Computed values

Crystal & Space group & Case & Method & Remark & Result \\
\hline
amorphous Al$_{2}$O$_{3}$ surface with OH at an areal density of 7.2 nm⁻² & - & C atom (bonded to 3 H and Si; one of 3 alike) of intact adsorbed SiMe3(OMe), coverage = 0.90/nm2 & HSE06 ΔSCF on r2SCAN+rVV10 geometries & not checked against measurements; one small patch, and a learned potential made the glass; the surface is metastable, as it has a lower form & core-level C 1s binding-energy shift (relative to C bonded to 3 H and Si in gaseous SiMe3(OMe)) 0.05 eV \\
six-coordinated surface site of GaF$_{3}$(01$\bar{1}$2) & - & reaction Ga(acac)* + 2 F* → Ga vacancy + GaF2(acac)(g) at a top Ga atom (originally bonded to 6 F), lateral cell area of 2.01 nm² & HSE06-D3(BJ)//r2SCAN+rVV10 & not checked against measurements & E$_{des}$ of the etch product 4.20 eV \\
a Si dangling bond (backed by two N and one O) with added F near the interface of Si2N2O on Si(001) & - & 3.4 Å into the amorphous Si2N2O from interface 2 & HISS & one site in one model; the site was built around H, so may be tight; a lower structure may be missing; not checked against measurements & detachment energy of fluorine as a free atom, with the charge state staying at 0 6.04 eV; F binding energy with respect to the isolated atom, Fermi energy at the valence-band edge of Si (positive if binding is favourable) 4.05 eV; dissociation energy to release a free F atom with the Fermi level at midgap of Si (positive if bound) 4.75 eV; energy required to remove F as a free atom with E$_{F}$ at the bottom of the Si conduction band 5.46 eV \\
the gas-phase dissociative ionization e⁻ + CH2FBr → CH2F + Br⁺ + 2 e⁻ & - & - & B2GP-PLYP-D3(BJ)//ωB97X-D3(BJ) & this method's mean absolute error is over its lab check's limit & 0 K thermochemical threshold energy 14.50 eV \\
pyridine adsorbed on α-cristobalite SiO2(101) with 4.9 F per nm² & - & coverage 0.61 per nm², intact & HSE06-D3//r2SCAN+rVV10 & not checked against measurements & adsorption energy (negative if bound) -0.58 eV \\
amorphous InGaZnO4 (cooled at 3 K/ps) & - & O atom (bonded to 1 In, 1 Ga and 1 Zn; to 2 In and 1 Zn without the defect; 1.87 Å from the defect) at interstitial H (charge -1; as a hydroxyl; nearest metals Zn at 2.3 Å, Zn at 2.6 Å, Zn at 2.6 Å, In at 2.7 Å and Zn at 2.9 Å) & HSE06 on r2SCAN geometries & such values missed their lab check; a learned potential made the glass; metals trap two of the electrons, and in HSE06 such forms are almost never as stable as charge +1; includes a lasting rearrangement of the glass & NQCC C_Q for ¹⁷O 2.80 MHz \\
cubic Y$_{2}$O$_{3}$ & Ia$\bar{3}$ & $\mathrm{Cl_{i}}$ center & HSE06 hybrid DFT & the guest may have taken a host atom's site & nearest-neighbour Cl–Y distance, charge state +1 2.53 angstrom; nearest-neighbour Cl–Y distance, charge state -1 2.54 angstrom \\
beta-Ga2O3 & C2/m & Fe on Ga's site, in its lowest form at each charge & r2SCAN meta-GGA & the spin is unsure; not checked against measurements & defect relaxation volume in charge state +1 at E$_{F}$ = E$_{VBM}$ -1.1 Å3; relaxation volume in charge state +1 with the Fermi level at the conduction band minimum 6.2 Å3 \\
gas-phase reaction WOBr4 → WOBr3 + Br & - & - & ωB97M(2)//PBE0-D3(BJ) & not checked against measurements & heat of reaction, ΔH, at 298 K 208.7 kJ/mol \\
gaseous nOctSH⁻ & - & doublet, in loosely held pieces, anion of: 1-octanethiol & ωB97X-D3(BJ) & the ion is at best metastable & E$_{ZPE}$ 6.518 eV \\
gaseous MgH(NH2)⁺ & - & doublet, cation of: amidohydridomagnesium & ωB97X-D3(BJ) & - & stockholder (Hirshfeld) charge on Mg 0.83 e; net Hirshfeld charge on the single-atom hydrogen ligand of the central magnesium -0.17 e; total Hirshfeld charge of the coordinated NH2 group 0.34 e; Hirshfeld spin on Mg 0.04; Hirshfeld spin population of the monatomic H ligand on the central Mg 0.00; sum of Hirshfeld atomic spin populations over the amido ligand 0.97 \\
rutile SnO$_{2}$ & P4$_{2}$/mnm & $\mathrm{Zn_{Sn}}$ center, defects of charge -2, no scattering by free electrons or holes, mean over crystal directions & r2SCAN + T-matrix and Boltzmann transport & this method missed its lab check on dopants that give free carriers; the defect's scattering is probably a little low; the change in the bonds probably reaches beyond the atoms calculated & critical defect concentration for a 10% drop in κ$_{L}$ at room temperature 5.2e+19 per cm³; critical defect concentration for a 50% drop in κ$_{L}$ at room temperature 7.2e+20 per cm³ \\